[HISS] TaPd9Zn2 (space group P4/mmm, no. 123), neutral palladium antisite on the tantalum site (Pd_Ta), 48-atom cell: N(E) within ~0.4 eV of E_F = 0.518 states/eV per atom
[rev-vdW-DF2] Ti2Mo2S5Se3 (space group P3m1), neutral Mo vacancy (next to 3 S and 3 Se), 36-atom cell: N(E) within ~0.4 eV of E_F = 0.468 states/eV per atom
[HSE06] YAgSe2 (space group P-3m1, no. 164), (11-20) face, 12.1 Å film: average nearest-neighbor distance = 2.702 Å, slab thickness d between the centres of the outermost atoms = 10.67 Å, minimum interatomic distance = 2.589 Å
[HSE06] SrRh2As2 (space group I4/mmm, no. 139), (100) face, 4.0 Å film (remark: doubtful: it includes the strain energy of another functional's geometry): γ_surf = 1.0 J m-2
[AM05] YBiO4 (space group P2/c, no. 13), sulfur substitutional on oxygen (S_O) (next to 1 Bi and 2 Y), 1 in 16: calculated largest energy gap near the Fermi level = 2.542 eV, calculated gap between the highest occupied and lowest unoccupied levels = 0.393 eV
[rMS-RPBEl] Bf-TiB, (100) face, 4.9 Å film: workfunction = 3.7 eV
[LDA+U+SOC] EuAu2Ge2 (space group I4/mmm, no. 139), (100) face, 4.4 Å film (remark: doubtful: it includes the strain energy of another functional's geometry): γ_surf = 1.0 J m-2
[PBEsol] PdCu5 (space group Cmmm, no. 65), (100) face, 3.7 Å film: γ_surf = 1.8 J m-2
[HSE06] AgCd2AlS4 (space group I-42m, no. 121), tin substitutional on aluminum (Sn_Al), 1 in 4 (remark: doubtful: it includes the strain energy of another functional's geometry): substitution energy = 3.2 eV
[r2SCAN] Ni5Al (space group P-62m, no. 189), tin substitutional on aluminum (Sn_Al), 1 in 6: N(E) within ~0.4 eV of E_F = 1.060 states/eV per atom, spin polarization ratio near the Fermi energy = -55.94 %, total spin magnetic moment of the cell = 13.17 μ_B, highest spin magnetic moment among all atomic sites = 0.584 μ_B
[MACE-MPA-0 (machine-learned potential)] CoPtSn8 (space group C222, no. 21): ΔH_f = -0.2 eV atom⁻¹
[AM05] Ba2SrS3 (space group P-3m1, no. 164), (10-10) face, 7.6 Å film: γ_surf = 0.9 J m-2
[PBEsol] MgCd3S4 (space group P-4m2, no. 115), selenium substitutional on sulfur (Se_S) (next to 2 Cd and 2 Mg), 1 in 16: substitution energy = 0.3 eV
[MACE-MPA-0 (machine-learned potential)] Ga6NP5 (space group C222, no. 21), neutral copper interstitial defect (Cu_i), 24-atom cell, from the pure elements: ΔE_f = 1.3 eV
[PBEsol] HfIrSn (space group F-43m, no. 216): N(E) within ~0.2 eV of E_F = 1.318 states/eV per atom, Fermi-surface average of v_F = 2.618 10⁵ m/s, G_Hill = 47.44 GPa, aggregate Young's modulus Y (VRH) = 129.4 GPa, stiffness matrix element C11 = 232.3 GPa, stiffness matrix element C12 = 122.0 GPa
[DD-RSH-CAM] CdI2-type SiS2, manganese substitutional on silicon (Mn_Si), 1 in 9: calculated largest energy gap near the Fermi level = 1.687 eV, calculated gap between the highest occupied and lowest unoccupied levels = 1.687 eV, total spin magnetic moment of the cell = 3 μ_B, highest spin magnetic moment among all atomic sites = 3.923 μ_B
[MEAM (force field)] Mn5FeCo4 (space group P4/mmm, no. 123), (110) face, 4.0 Å film: γ_surf = 1.6 J m-2
[r2SCAN] GeSn2C3 (space group P1, no. 1): crystal density = 5.141 g/cm³, average nearest-neighbor distance = 1.862 Å, mean Sn–neighbor distance (2 nearest neighbors) = 2.672 Å
[HSE06] BaAg2SiS2Te2 (space group C2, no. 5), (100) face, 7.1 Å film: γ_surf = 0.2 J m-2
[r²SCAN+D4] MgCdZn2Te4 (space group P3m1, no. 156), bismuth substitutional on tellurium (Bi_Te) (next to 4 Zn), 1 in 16 (remark: doubtful: the moment doesn't fit the electron count, so bands are partly filled on this k-mesh): total spin magnetic moment of the cell = 0.778 μ_B, highest spin magnetic moment among all atomic sites = 0.178 μ_B
[MACE-MPA-0 (machine-learned potential)] SnGe4Se2Te3 (space group R3m, no. 160), (11-20) face, 6.2 Å film (remark: doubtful: the cell's symmetry or starting geometry may have kept it from a lower structure): γ_surf = 0.3 J m-2
[PBEsol] MgGaAlO4 (space group Imma, no. 74): cell length a = 5.780 Å, unit-cell parameter b = 5.858 Å, lattice parameter c = 8.255 Å, crystal density = 4.396 g/cm³, average nearest-neighbor distance = 1.941 Å, mean Mg–neighbor distance (4 nearest neighbors) = 1.961 Å
[PBEsol] SrMg9Ag2 (space group P6/mmm, no. 191), indium substitutional on silver (In_Ag), 1 in 12 (remark: doubtful): substitution energy = 0.0 eV
[PBEsol+DMFT] Ba2Ru3O10 (space group C2/m, no. 12): highest long-lived on-site d-electron moment in the paramagnetic (PM) phase = 0.543 μ_B, max. d-shell μ_inst = 1.741 μ_B, ratio of the quasiparticle effective mass to the band mass = 1.501